Calculated properties

Within r2SCAN+U, CuZnTa2O7 (Pc, monoclinic) is found to have a density of 8.08 g/cm3. Within r2SCAN+rVV10, the RuI3 (001) surface (Pmmn, orthorhombic) is found to have a γ_surf of 0.17 J/m2. Sc4AsSe4 (I4/m, tetragonal) was studied in Meep, on r2SCAN, where its wire-grid polarizer extinction ratio at 365 nm equals 17.3 dB and its transmission of the wire grid at 365 nm equals 70 %. Within DFT-r2SCAN, Sr3Nb3Mo4S14F3 (P1, triclinic) is found to have a density of 4.39 g/cm3, a ΔE vs. competing phases of 26 meV atom⁻¹ and a cohesion energy of 5.13 eV atom⁻¹.